First-principles data

When ordered Mg0.375Zn0.625S0.75Te0.25 (P3m1, trigonal) is calculated with PBEsol, the electron band mass is 0.18 m₀.